ferroelectric orthorhombic hafnium oxide, C_O, 4-fold Hf-coordinated O site, mean distance 2.18 Å, total magnetic moment 0 μB for q = +4 and 1 μB for q = +3, metastable configuration for q = +3 | r2SCAN (remark: it has rearranged away from the named sites; such energies were too low in their lab check) | optical ionization energy (vertical) for electron detrapping from charge +3 2.67 eV | classical (Franck-Condon) emission energy for radiative hole capture at charge +3 2.27 eV
gallium nitride (GaN) [P6_3mc], primary knock-on nitrogen atom, wurtzite phase, primary knock-on atom with 4 Ga nearest neighbors, 192-atom simulation cell, T = 0 K, initial velocity along [-1 0.57 0.43 0.55], 33° from the vector to a nearest neighbor, aimed 1.1 Å wide of the Ga atom 1.6 Å ahead, one 17.2 eV recoil event | PBEsol on r2SCAN geometries (remark: not checked against measurements) | total formation energy of the relaxed residual defects 7.41 eV